Simulation summary

Q: What does rev-vdW-DF2//r²SCAN+rVV10 give for the reaction SiH3(g) + H* → SiH4(g) (abstraction by a radical) at a surface Si atom on H-covered Si(110) (1.25 nm² cell) (remark: not checked against measurements; the surface has already gained unpaired spins)?
A: The energy of adsorption before reaction, with negative values for bound states is -0.34 eV.

Q: What does RPBE//r²SCAN+rVV10 give for the etch step (*O)3Si(OH) + HCl(g) → (*O)3SiCl + H2O(g) (HCl replacing OH) on amorphous SiO2 with 1.4 free OH per nm² (at the Si that starts bonded to O at 1.62, O at 1.63, O at 1.65 and O at 1.66 Å, whose 1.62 Å bond breaks, 1.45 nm² cell) (remark: not checked against measurements; one patch of a glass that a learned potential made; one site of one small amorphous model; the surface is metastable, as it has a lower form)?
A: The energy change on adsorption of the intact reactant (negative if bound) is -0.01 eV, the E_rxn (non-interacting products minus non-interacting reactants) is 0.10 eV, the energy of reaction from infinitely separated reactants to surface-bound products prior to desorption is 0.75 eV and the energy required to desorb the volatile reaction product is -0.66 eV.

Q: What does r²SCAN+rVV10 give for the ligand transfer O* + MoF6 → O-MoF5* + F*, which hands F to a top Al atom (originally bonded to 3 O) on clean α-Al₂O₃(0001) surface (1.37 nm² cell) (remark: not checked against measurements)?
A: The energy of adsorption before the reaction step (negative if bound) is -2.39 eV.

Q: What does HSE06-D3(BJ)//r²SCAN+rVV10 give for the reaction BH3(g) → BH2* + H* (dissociative adsorption; BH2 goes to the C atom and H to the Si atom) at an atom of a step's edge and a top atom bonded to it (bare C and bare Si) on bilayer-stepped 4H-SiC(0001), otherwise H-saturated (2.62 nm² cell) (remark: not checked against measurements; the adsorbed state is at another site)?
A: The energy of adsorption before reaction, with negative values for bound states is -1.22 eV.

Task: estimate the r²SCAN+rVV10 result for the reaction SiH2Cl2(g) → SiHCl2* + H* (dissociative adsorption) at the two atoms of one dimer (bare Ge and bare Ge) on otherwise H-covered Ge(001)-2×1 (2.56 nm² cell) (remark: not checked against measurements).
Answer: energy of adsorption before reaction, with negative values for bound states -0.41 eV and reaction energy relative to the separated reactants -1.81 eV

Task: estimate the HSE06-D3(BJ)//r²SCAN+rVV10 with a ωB97M-V cluster correction result for the etch step (*N)3Si(NH2) + H2O(g) → (*N)2Si(NH2)(OH) + *NH (H2O breaking the Si-N back bond) on β-Si3N4(10-10) with 4.5 NH2 and 4.5 NH per nm² (1.32 nm² cell) (remark: not checked against measurements).
Answer: energy change on adsorption of the intact reactant (negative if bound) -0.59 eV

Task: estimate the HSE06-D3(BJ)//r²SCAN+rVV10 with a ωB97M-V cluster correction result for the etch step (*Ge)(*GeH)(*Si)Si(OH) + HF(g) → (*Ge)(*GeH)(*Si)SiF + H2O(g) (HF replacing OH) on slab of Si₀.₅Ge₀.₅(100) with OH and H bonded to the Si and Ge atoms of each dimer, respectively, on alternating sides of the row (at the Si that starts bonded to O at 1.66, Si at 2.36, Ge at 2.40 and Ge at 2.47 Å, whose 1.66 Å bond breaks, 1.22 nm² cell) (remark: not checked against measurements; one random arrangement of the alloy).
Answer: energy change on adsorption of the intact reactant (negative if bound) -0.62 eV, E_rxn (non-interacting products minus non-interacting reactants) -0.39 eV, energy of reaction from infinitely separated reactants to surface-bound products prior to desorption -0.70 eV and energy required to desorb the volatile reaction product 0.31 eV

Q: What does ωB97M-V//r²SCAN+rVV10 give for the ligand transfer F* + Si(CH3)4 → CH3* + SiF(CH3)3, which hands CH3 to the added Al atom (originally bonded to 5 F) on α-AlF₃(01-12) + 1 AlF₃ (1.92 nm² cell) (remark: not checked against measurements)?
A: The energy of adsorption before the reaction step (negative if bound) is -0.88 eV, the energy change from the separated reactants to the products as adsorbed, desorption not included is -1.07 eV and the reaction energy with the surface in its lowest-energy configuration found, separated reactants to separated products is 0.13 eV.

Task: estimate the rev-vdW-DF2//r²SCAN+rVV10 result for the reaction In(CH3)3(g) → In(CH3)2* + CH3* (dissociative adsorption; In(CH3)2 goes to the N atom and CH3 to the In atom) at two bonded surface atoms (bare In and bare N) on clean InN(10-10) (1.61 nm² cell) (remark: not checked against measurements).
Answer: energy of adsorption before reaction, with negative values for bound states -1.62 eV and reaction energy relative to the separated reactants -2.27 eV

Q: What does rev-vdW-DF2//r²SCAN+rVV10 give for the etch step CCl4(g) → CCl3 (near the surface, with no covalent bond to it) + Cl (on 3 Mo) (CCl4 breaking its C-Cl bond) on monolayer MoS2, with one top S in 16 missing (1.40 nm² cell) (remark: not checked against measurements)?
A: The energy of adsorption before the reaction step (negative if bound) is -0.38 eV.

Q: What does HSE06-D3(BJ)//r²SCAN+rVV10 give for the ligand transfer O* + Hhfac → O-H* + hfac*, which hands hfac to a top Ti atom (originally bonded to 5 O) on pristine (101) facet of anatase TiO₂ (1.55 nm² cell) (remark: not checked against measurements)?
A: The energy of adsorption before the reaction step (negative if bound) is -0.97 eV, the reaction energy from the separated reactants to the product is -1.07 eV and the reaction energy (from the separated reactants to the product, in the surface's lowest form found) is -1.47 eV.

Task: estimate the RPBE//r²SCAN+rVV10 result for the reaction AsH3(g) → AsH2* + H* (dissociative adsorption; AsH2 goes to the Ga atom and H to the As atom) at a threefold atom at the trench's edge and the dimer atom that it bears (bare Ga and bare As) on clean β2(2×4)-reconstructed GaAs(001) (2.55 nm² cell) (remark: not checked against measurements).
Answer: energy of adsorption before reaction, with negative values for bound states -0.04 eV and reaction energy relative to the separated reactants -0.29 eV